compound, symmetry, system, functional, remark, substitution energy [eV]
2H-WS2, P63/mmc, "Ga substituting for W, under +4.5% of biaxial strain in the (0001) plane, 1 in 8", GGA-PBE, doubtful: it includes the strain energy of another functional's geometry, 3.98
Hf3ZrSe8, P2/m, "As substituting for Se (site 2 of 4), 1 in 16", r2SCAN+D3(BJ), -, 2.29
CuPt-ordered In0.5Al0.5P, -, "Sn atom occupying an In lattice site (Sn_In), 1 in every 7 substituted", GGA-PBEsol, -, 1.09
SrAlSi, P-6m2, "Ga atom occupying an Al lattice site (Ga_Al), 1 in every 8 substituted", SevenNet-l3i5 (machine-learned potential), -, -0.15
YSc5N6, P2/m, "In substituting for Sc (site 1 of 3), 1 in 10", PET-MAD-S 1.6 (machine-learned potential), -, 4.61
NbSiC2, P3m1, "P atom occupying a C lattice site (P_C) (next to 4 Si), 1 in every 16 substituted", MACE-MPA-0 (machine-learned potential), -, 0.58
In2GaTe3, P-3m1, "Ge substituting for Ga, 1 in 4", PET-OMat-S (machine-learned potential), -, 0.22
Nb6AsP5, Cm, "Zr substituting for Nb (site 4 of 6), 1 in 18", PET-OMat-S (machine-learned potential), -, -0.52